InScAl$_3$Sb$_5$ (indium scandium aluminum antimonide) in Imm2, orthorhombic was studied in PBEsol, where its formation energy equals -0.14 eV/atom.
Within MS-B86bl, HfMgP2 in R-3m, No. 166 is found to have a near-Fermi-level density of states (DOS, window half-width ≈ 0.4 eV) of 0.152 states/eV per atom.
intermetallic LaCaAuAg in F$\bar{4}$3m, cubic was studied in r2SCAN, where its ρ(300 K) equals 26.2 μΩ cm.
NiWF$_6$ (nickel tungsten fluoride) in R$\bar{3}$, rhombohedral was studied in PBEsol, where its Voigt–Reuss–Hill shear modulus equals 20.45 GPa, its VRH Young's modulus equals 49.72 GPa, its elastic stiffness c11 equals 46.65 GPa, its elastic stiffness c12 equals 5.03 GPa, its elastic stiffness c13 equals 27.69 GPa and its elastic stiffness c33 equals 78.82 GPa.
H$_2$SSc$_2$Se in P$\bar{3}$m1, trigonal was studied in MACE-MPA-0+D3(BJ) (machine-learned potential), where its elastic stiffness c44 equals 68.25 GPa, its Poisson's ratio (Hill) equals 0.233, its polycrystalline P-wave velocity equals 6.856 km/s, its transverse elastic wave velocity in the polycrystal equals 4.045 km/s and its elastic Debye temperature θ$_D$ equals 564.5 K.
Within PBEsol, Pb5SSeTe3 in R3m is found to have a crystal density of 8.277 g/cm^3, an avg. NN distance r$_{NN}$ of 3.097 Å, a unit-cell parameter a of 4.429 Å, a lattice parameter c of 54.19 Å and an average first-shell bond length around the Pb site of 3.136 Å.
Within PET-MAD-S 1.6 (machine-learned potential), SrNaN (strontium sodium nitride) in Cmcm, orthorhombic is found to have an average volume per atom of 17.6 A^3/atom.
intermetallic RhPtNiAl$_3$ in P3m1, trigonal was studied in MACE-MPA-0 (machine-learned potential) (remark: without LO-TO splitting), where its ω$_{max}$(Γ) equals 305 cm⁻¹.
TiMoGe$_4$ (titanium molybdenum germanide) in C2/m, monoclinic was studied in r2SCAN, where its average volume per atom equals 15.5 A^3/atom.
Within MACE-MPA-0 (machine-learned potential), NiP$_3$Si$_2$ in Imm2, orthorhombic (+1% uniaxial strain along [100]) is found to have a ΔE vs. the undeformed cell of 0.405 meV atom⁻¹ and a σ (uniaxial, tension positive) of 0.771 GPa.
LiCaScF$_6$ (lithium calcium scandium fluoride) in P3, trigonal was studied in MVS, where its theoretical bandgap energy equals 7.36 eV.
BaSr2CaSe4 in Cmmm was studied in LDA (VWN) (remark: doubtful: it includes the strain energy of another functional's geometry), where its ΔE$_{mix}$ vs. Cmmm Ba$_3$CaSe$_4$ and Cmmm Sr$_3$CaSe$_4$ equals -4.1 meV atom⁻¹.